Simulation summary

formula  symmetry  theory  result
tetragonal Al3ZnTi12  P4/mmm  r2SCAN  principal EFG component V_zz at the Zn site 0.09 ×10²¹ V/m²; asymmetry parameter of the electric field gradient at Zn 0.00; Zn quadrupolar coupling constant C_Q (absolute value) 0.255 MHz; highest NQR transition frequency for Zn 0.077 MHz
monoclinic Bi4RhNi2  C2/m  r2SCAN  principal EFG component V_zz at the Ni site -1.67 ×10²¹ V/m²; asymmetry parameter of the electric field gradient at Ni 0.86; Ni quadrupolar coupling constant C_Q (absolute value) 6.54 MHz; highest NQR transition frequency for Ni 3.65 MHz; principal EFG component V_zz at the Rh site -2.36 ×10²¹ V/m²; asymmetry parameter of the electric field gradient at Rh 0.55
tetragonal Ga4Zn3PdBa2  P-4m2  r2SCAN  principal EFG component V_zz at the Ba site 2.77 ×10²¹ V/m²; asymmetry parameter of the electric field gradient at Ba 0.58; Ba quadrupolar coupling constant C_Q (absolute value) 15.8 MHz; highest NQR transition frequency for Ba 8.33 MHz; principal EFG component V_zz at the Pd site 10.2 ×10²¹ V/m²; asymmetry parameter of the electric field gradient at Pd 0.00
orthorhombic AlLu2Si2  Immm  r2SCAN  principal EFG component V_zz at the Lu site -3.88 ×10²¹ V/m²; asymmetry parameter of the electric field gradient at Lu 0.19; Lu quadrupolar coupling constant C_Q (absolute value) 328 MHz; highest NQR transition frequency for Lu 69.9 MHz; principal EFG component V_zz at the Al site -1.60 ×10²¹ V/m²; asymmetry parameter of the electric field gradient at Al 0.59